formula & symmetry & system & theory & result \\
\hline
C10H6Cl2N2S2 & P-1, No. 2 & - & GW (G₀W₀@r2SCAN) & calculated VBM–CBM gap 4.41 eV \\
ZrMnTe4 & P-3m1, No. 164 & - & rev-vdW-DF2 & magnetization M 0.46 μB per atom \\
Al4Te3S3 & Cm & - & HSE06 hybrid DFT & calculated VBM–CBM gap 3.19 eV \\
MnCoNi2 & Pmmm, No. 47 & ε_biax = -1.5% in the (001) plane & DFT (PBEsol) & longest center-to-vertex distance in the Ni coordination polyhedron 2.550 angstrom; out-of-plane strain ε_⊥ for the (001) orientation 1.004 % \\